When BaCa$_{2}$PbO [P4/mmm] is calculated with PBEsol, the shear modulus (Hill average) is 32.80 GPa, the Young's modulus (Hill average) is 80.23 GPa and the highest zone-centre vibration of the computed cell is 307.7 cm⁻¹.
When a free-standing 2D crystal of 1T-TiSe$_{2}$ [P-3m1] (5-layer-thick film) is calculated with LDA, the density of states within about 0.2 eV of the Fermi level is 0.334 states/eV per atom.
When a neutral P vacancy (next to 3 W) in WMoP2Cl2 [P3m1] (24-atom cell) is calculated with PBE+D3(BJ), the mean outward shift of the defect site's first shell of neighbours is -0.016 Å and the largest shift of a host atom is 0.044 Å.
When the emplectite CuBiS$_{2}$ (100) surface (film 12.3 angstroms in thickness) is calculated with PBEsol, the electron affinity is 4.20 eV.
We ran PBE on the (110) surface of CdO [F-43m] (9.0 Å film) and found that its electron affinity is 5.12 eV.
When Ga substituting for Pt (next to 6 Cu and 6 Pt) in IrPt2Cu3 [P3m1] (25% Ga) is calculated with r2SCAN (remark: doubtful), the net spin moment of the cell is 1.829 μB.
When the (010) surface of HfTiO4 [P21/m] (7.7 Å film) is calculated with HSE03, the calculated smallest direct gap is 5.244 eV.
We ran LDA on a free-standing 2D crystal of PbMnCl$_{2}$I$_{2}$ [P2/m] (2-layer-thick film) and found that its ionization energy is 6.02 eV.
We ran r2SCAN on CaZn$_{2}$Sb$_{2}$ [P-3m1] (remark: doubtful: it includes the strain energy of another functional's geometry) and found that its energy of formation is -0.56 eV/atom.
We ran optB88-vdW on a free-standing 2D crystal of 3R-Nb$_{2}$CS$_{2}$ (2-layer-thick film) (remark: doubtful) and found that its work function is 5.87 eV.
We ran r2SCAN+rVV10 on MnP-type NiSi [Pnma] and found that its density of states within about 0.4 eV of the Fermi level is 0.251 states/eV per atom.
We ran PBEsol on a Vac$_\text{In}^{0}$ center (site 5 of 7) in ordered In$_{0.875}$Ga$_{0.125}$N [P3m1] (48-atom simulation cell) and found that its calculated gap between filled and empty levels is 0.000 eV.